Ge dangling-bond centre with two Ge and one Si neighbours near the interface of SiO2 and relaxed Si0.25Ge0.75(001), 0.5 Å into the Si0.25Ge0.75 from interface 2, total charge 0, reaction: Ge• + H2O → Ge-OH + H by HISS (remark: one path at one site in one model; the released atom ends up bonded, not free; an end point may not be fully relaxed; the path dips below its end; not checked against measurements) -> energy of the reaction-path end point relative to the neutral dangling bond and H2O at infinite separation 1.63 eV